gaseous InMe2(nPr), name: dimethyl(propyl)indium | binary-encounter-Bethe (BEB) theory on Hartree-Fock orbitals with an ωB97M-V threshold (remark: not checked against measurements) | Maxwellian electron-impact ionization rate coefficient at T_e = 2 eV: 5.4e-16 m³/s | Maxwellian electron-impact ionization rate coefficient at T_e = 3 eV: 4e-15 m³/s | Maxwellian electron-impact ionization rate coefficient at T_e = 5 eV: 2.5e-14 m³/s | Maxwellian electron-impact ionization rate coefficient at T_e = 10 eV: 1.3e-13 m³/s
gaseous SiHEt2, name: diethylhydridosilicon | binary-encounter-Bethe (BEB) theory on Hartree-Fock orbitals with an ωB97M-V threshold (remark: not checked against measurements) | Maxwellian electron-impact ionization rate coefficient at T_e = 2 eV: 6.6e-16 m³/s | Maxwellian electron-impact ionization rate coefficient at T_e = 3 eV: 4e-15 m³/s | Maxwellian electron-impact ionization rate coefficient at T_e = 5 eV: 2.2e-14 m³/s | Maxwellian electron-impact ionization rate coefficient at T_e = 10 eV: 1.1e-13 m³/s